DFT results

MgBeSe2 (I-42d) by r2SCAN shifted to the HSE06 gap -> onset of direct absorption at 1 per μm 4.23 eV, theoretical onset above band gap 0.59 eV, onset of direct absorption at 10 per μm 4.88 eV, direct absorption at 589 nm 0.00 per μm, efficiency of an ideal solar cell 0.5 μm thick by direct absorption 0.0 %
C4H20Cl4CoN2O4 (P-1) by r2SCAN+U+rVV10 shifted to the HSE06 gap -> onset of direct absorption at 1 per μm 5.67 eV, theoretical onset above band gap 0.82 eV, onset of direct absorption at 10 per μm 7.30 eV, direct absorption at 589 nm 0.00 per μm, efficiency of an ideal solar cell 0.5 μm thick by direct absorption 0.0 %
Cs3NaBe2F8 (P-3m1) by r2SCAN shifted to the HSE06 gap -> onset of direct absorption at 1 per μm 9.40 eV, theoretical onset above band gap 0.39 eV, onset of direct absorption at 10 per μm 10.06 eV, direct absorption at 589 nm 0.00 per μm, efficiency of an ideal solar cell 0.5 μm thick by direct absorption 0.0 %
C8H8OS2 (P2_1) by r2SCAN+rVV10 shifted to the HSE06 gap -> onset of direct absorption at 1 per μm 4.84 eV, theoretical onset above band gap 0.33 eV, onset of direct absorption at 10 per μm 4.89 eV, direct absorption at 589 nm 0.00 per μm, efficiency of an ideal solar cell 0.5 μm thick by direct absorption 0.0 %
KYSiS4 (P2_1) by r2SCAN shifted to the HSE06 gap -> onset of direct absorption at 1 per μm 4.12 eV, theoretical onset above band gap 0.25 eV, onset of direct absorption at 10 per μm 4.53 eV, direct absorption at 589 nm 0.00 per μm, efficiency of an ideal solar cell 0.5 μm thick by direct absorption 0.0 %
CsCrSnCl6 (P312) by r2SCAN+U+rVV10 shifted to the HSE06 gap -> onset of direct absorption at 1 per μm 2.81 eV, theoretical onset above band gap 0.05 eV, onset of direct absorption at 10 per μm 4.13 eV, direct absorption at 589 nm 0.00 per μm, efficiency of an ideal solar cell 0.5 μm thick by direct absorption 1.8 %
YF3 (Cmcm) by r2SCAN shifted to the HSE06 gap -> onset of direct absorption at 1 per μm 10.35 eV, theoretical onset above band gap 0.49 eV, onset of direct absorption at 10 per μm 10.69 eV, direct absorption at 589 nm 0.00 per μm, efficiency of an ideal solar cell 0.5 μm thick by direct absorption 0.0 %
Sm2Te4O11 (C2/c) by r2SCAN shifted to the HSE06 gap (remark: 4f levels left out) -> onset of direct absorption at 1 per μm 4.80 eV, theoretical onset above band gap 0.15 eV, onset of direct absorption at 10 per μm 4.91 eV, direct absorption at 589 nm 0.00 per μm, efficiency of an ideal solar cell 0.5 μm thick by direct absorption 0.0 %
KLi2BiCl6 (R-3) by r2SCAN shifted to the HSE06 gap + SOC -> onset of direct absorption at 1 per μm 3.91 eV, theoretical onset above band gap 0.03 eV, onset of direct absorption at 10 per μm 3.91 eV, direct absorption at 589 nm 0.00 per μm, efficiency of an ideal solar cell 0.5 μm thick by direct absorption 0.1 %
Ca2NCl (R-3m) by r2SCAN shifted to the HSE06 gap -> onset of direct absorption at 1 per μm 3.52 eV, theoretical onset above band gap 0.02 eV, onset of direct absorption at 10 per μm 3.97 eV, direct absorption at 589 nm 0.00 per μm, efficiency of an ideal solar cell 0.5 μm thick by direct absorption 1.1 %
K2MoI4O14 (C2/c) by r2SCAN shifted to the HSE06 gap -> onset of direct absorption at 1 per μm 4.54 eV, theoretical onset above band gap 0.18 eV, onset of direct absorption at 10 per μm 4.65 eV, direct absorption at 589 nm 0.00 per μm, efficiency of an ideal solar cell 0.5 μm thick by direct absorption 0.0 %
Cs2Ag2CaCl6 (C2/m) by r2SCAN+rVV10 shifted to the HSE06 gap -> onset of direct absorption at 1 per μm 4.67 eV, theoretical onset above band gap 0.25 eV, onset of direct absorption at 10 per μm 5.44 eV, direct absorption at 589 nm 0.00 per μm, efficiency of an ideal solar cell 0.5 μm thick by direct absorption 0.0 %